Computed values

Formula, Symmetry, Method, Modulus of elasticity in shear [GPa], Young's modulus [GPa], lab value
silver zinc fluoride (AgZnF4), "Pc, #7", r²SCAN, 25, 68, -
copper nickel telluride (Cu3NiTe8), "R-3, #148", r²SCAN, 27, 70, -
NaCa2Mn2V3O12, "I4_1/acd, #142", r2SCAN+U, 47, 123, -
scandium nickel arsenide (Sc2NiAs), "Pmmn, #59", r²SCAN, 42, 108, -
Be4Zn2As2Te3, "I-4m2, #119", r²SCAN, 45, 109, -
niobium rhenium nitride (NbRe5N3), "P6_3mc, #186", r²SCAN, 222, 560, -
Gd9BiO15, P-1, r²SCAN, 24, 65, -
gold aluminum fluoride (AuAlF8), "P2_1, #4", r2SCAN+rVV10, 20, 51, -
yttrium aluminum carbide (Y2Al2C3), "R-3m, #166", r²SCAN, 115, 273, -
alpha-Al2O3, -, GGA-PBEsol, 153, 379, "shear modulus 160 GPa (density 4000 kg/m3, read from graph), Young's modulus 370 GPa (ceramic, sintered)"
palladium copper silicide (Pd5Cu2Si), "Pbam, #55", r²SCAN, 53, 146, -
Hg2CdZn2Be3Te8, "P-4, #81", r2SCAN+rVV10, 24, 63, -
BaLaPd2 intermetallic, "Pmn2_1, #31", r²SCAN, 15, 42, -
Ba5(BO3)3Br, "P2_1, #4", r2SCAN+rVV10, 19, 52, -
lithium zirconium nickel nitride (LiZr3Ni2N), "Fd-3m, #227", GGA-PBEsol, 69, 180, -
Ti12O23(O2), Cm, r²SCAN, 61, 166, -